Simulation summary

* amorphous mixed oxide of indium, gallium and zinc in the atomic proportions 3:1:2, O atom (bonded to 3 In and 1 Zn at 2.07 to 2.28 Å), defect-free, melt-quenched sample 3: LAK on r2SCAN geometries (remark: such values missed their lab check; a learned potential made the glass) ¹⁷O quadrupolar coupling constant C_Q 3.87 MHz
* low-density amorphous InGaZnO4 (4.75 g/cm³), O atom (bonded to 2 In and 1 Ga at 1.86 to 2.05 Å), defect-free, melt-quenched sample 7: LAK on r2SCAN geometries (remark: such values missed their lab check; a learned potential made the glass) ¹⁷O quadrupolar coupling constant C_Q 5.01 MHz
* amorphous mixed oxide of indium, gallium and zinc in the atomic proportions 3:1:1, O atom (bonded to 3 In and 1 Zn; 3.65 Å from the defect) at interstitial H (charge +1; as a hydroxyl; nearest metals In at 2.6 Å, In at 2.7 Å, Zn at 2.9 Å, In at 2.9 Å and In at 3.1 Å): DFT-r2SCAN (remark: such values missed their lab check; a learned potential made the glass) ¹⁷O quadrupolar coupling constant C_Q -2.91 MHz, quadrupolar asymmetry parameter η_Q 0.84
* amorphous mixed oxide of indium, gallium and zinc in the atomic proportions 1:1:4, O atom (bonded to 1 Ga and 3 Zn at 1.91 to 2.13 Å), defect-free, melt-quenched sample 4: r2SCAN with semicore states (remark: such values missed their lab check; a learned potential made the glass) ¹⁷O quadrupolar coupling constant C_Q 3.03 MHz
* amorphous In-Ga-O with In:Ga = 2:1, O atom (bonded to 1 In and 2 Ga at 1.93 to 2.05 Å), defect-free, melt-quenched sample 2: LAK on r2SCAN geometries (remark: such values missed their lab check; a learned potential made the glass) ¹⁷O quadrupolar coupling constant C_Q 5.38 MHz
* amorphous mixed oxide of indium, gallium and zinc in the atomic proportions 2:1:1, O atom (bonded to 2 Ga and 1 Zn; 3.96 Å from the defect) at an O vacancy (charge +2; the missing O was bonded to 4 In; nearest metals In at 2.1 Å, In at 2.2 Å, In at 2.6 Å, In at 2.9 Å and In at 3.5 Å): DFT-r2SCAN (remark: such values missed their lab check; a learned potential made the glass) ¹⁷O quadrupolar coupling constant C_Q 3.78 MHz, quadrupolar asymmetry parameter η_Q 0.45
* amorphous In-Ga-Zn oxide (In:Ga:Zn = 1:2:1), O atom (bonded to 2 In and 1 Ga; 3.38 Å from the defect) at an O vacancy (charge +2; the missing O was bonded to 1 In and 2 Ga; nearest metals In at 1.8 Å, Ga at 1.9 Å, Ga at 2.2 Å, Ga at 3.5 Å and Zn at 3.7 Å): HSE06 on r2SCAN geometries (remark: such values missed their lab check; a learned potential made the glass; includes a lasting rearrangement of the glass) ¹⁷O quadrupolar coupling constant C_Q 4.45 MHz
* amorphous mixed oxide of indium, gallium and zinc in the atomic proportions 4:2:3, O atom (bonded to 1 In and 2 Ga; 3.73 Å from the defect) at an O vacancy holding one H (charge -1; as H on metal; the missing O was bonded to 2 In and 2 Ga; nearest metals In at 1.5 Å, Zn at 1.7 Å, In at 2.3 Å, Ga at 2.8 Å and Ga at 3.7 Å): HSE06 on r2SCAN geometries (remark: such values missed their lab check; a learned potential made the glass; metals trap two of the electrons, and in HSE06 such forms are almost never as stable as charge +1; the sign means little, as η is near 1) ¹⁷O quadrupolar coupling constant C_Q 3.35 MHz